We ran rev-vdW-DF2 on r²SCAN+rVV10 geometries on the reaction Na-O + H2O → Na-OH + H-O of one molecule with one Na-O bond in a-Na2Si2O5 (for cleavage of one typical Na–O bond of length 2.23 Å, Na center bound to 5 O, departing O bound to 1 Si and 3 Na, angles at O of 97°, 97° and 134° to the bond) (remark: the same calculation in r2SCAN+rVV10 missed its lab check on reaction energies; a learned potential made the glass; other bonds change too; the search is unsure in glasses with a metal; the attacked bond doesn't fully break) and found that its energy change on reaction, starting from the free gas and the gas-free glass (negative when favoured) is 0.53 eV.
We ran r²SCAN-D4/SMD//B3LYP-D4 with no outer waters and a literature proton hydration energy on the aqueous equilibrium [Si(OH)4] ⇌ [SiO(OH)3]⁻ + H⁺ (remark: the same calculation in ωB97M-V/SMD missed its lab check; the method's mean absolute error on like measurements is 4.0 log units) and found that its −log₁₀ Ka (T = 25 °C) is 13.8.
We ran PBE0-D3(BJ)//ωB97X-D3(BJ) on the gas-phase ion-pair formation e⁻ + PhCF3 → Ph⁺ + CF3⁻ + e⁻ (parent molecule: trifluoromethylbenzene) (remark: not checked against measurements) and found that its thermochemical threshold Eth(0 K) is 11.28 eV.
We ran PBE0-D3(BJ)//ωB97X-D3(BJ) on the gas-phase ion-pair formation e⁻ + [CuI]2 → CuI⁺ + CuI⁻ + e⁻ (remark: not checked against measurements) and found that its thermochemical threshold Eth(0 K) is 9.76 eV.
When the decomposition of the OH adsorbate to H and O adatoms on mixed Al/Sc-terminated Al3Sc(111) is calculated with harmonic transition-state theory on RPBE//rev-vdW-DF2, the log10 of the rate constant of the forward reaction in s⁻¹ at 200 °C is 4.6, the log10 of the rate constant of the forward reaction in s⁻¹ at 300 °C is 6.1, the log10 of the rate constant of the forward reaction in s⁻¹ at 400 °C is 7.1 and the base-10 logarithm of the per-site reverse rate constant in s⁻¹ at 300 °C and unit coverages is -3.4.
We ran ωB97M(2) with measured sublimation enthalpies and rev-vdW-DF2's formation energy of the solid on the reaction Ni(CH2CHCH2)2(gas) + 2 SiH2I2(gas) ⟶ NiSi2(solid) + 3 C2H2(gas) + 4 H2(gas) + 2 I2(gas) (remark: the same calculation in ωB97M-V missed its lab check) and found that its enthalpy of reaction at 298 K is 8.01 eV.
We ran ωB97X-D3(BJ) on gaseous borazine and found that its net Hirshfeld charge on each BH fragment is 0.14 e and its net Hirshfeld charge on each NH fragment is -0.14 e.
We ran B2GP-PLYP-D3(BJ)//ωB97X-D3(BJ) on the gas-phase dissociative electron attachment e⁻ + Sn(iPr)(NMe2)3 → Sn(iPr)(NMe2)2⁻ + NMe2 (remark: not checked against measurements) and found that its thermochemical threshold Eth(0 K) is 0.57 eV.